{"compound": "Ag2PaSbO6", "space_group": "R3", "method": "DFT (r2SCAN)", "net magnetization [μ_B/atom]": 0.00}